{"formula": "bare W(110)", "case": "tricarbonyl(cycloheptatriene)molybdenum adsorbed on a full inhibitor layer of 3-hexyne (bound by hexyne → C6H9* + ½ H2; 3.4 per nm²), less one molecule per cell,, 1.48 nm² cell", "xc": "r2SCAN+rVV10", "remark": "it binds more strongly between the inhibitors", "shortest O–W distance between the molecule and the surface (O in the molecule, W in the surface) [Å]": 2.31, "z(Mo, precursor) − z(top heavy atom, undisturbed layer) [Å]": 1.2, "Bader net charge of the adsorbate [e]": -0.13}